First-principles data

Formula & Space group & System & Theory & Result \\
\hline
4H-carborundum & P6_3mc & substitutional Tc on the Si site (Tc_Si), 4H polytype, charge +1, spin 1, on the quasi-cubic site of Si, about C3v symmetry, nucleus: C with 3 Si at 1.90 Å and 1 Tc at 1.99 Å, 1.99 Å from the atom with the most spin & DD-PBE0 on HSE06 geometries & isotropic ¹³C hyperfine coupling a -12.4 MHz; axial ¹³C hyperfine coupling b (A∥ = a + 2b) -1.09 MHz; net spin on the atom (in its Voronoi cell) 0.042 electrons \\
cubic diamond (carbon) & - & Cd on a lattice site (Cd_C), charge +1, spin 3/2, about Td symmetry, nucleus: C with 4 C at 1.54 to 1.56 Å, 2.55 Å from the atom with the most spin, mean of 12 alike & HSE06 & isotropic ¹³C hyperfine coupling a 2.89 MHz; axial ¹³C hyperfine coupling b (A∥ = a + 2b) -0.39 MHz; net spin on the atom (in its Voronoi cell) 0.014 electrons; net s spin on the atom (in its PAW sphere) 0.001 electrons; net p spin on the atom (in its PAW sphere) 0.009 electrons \\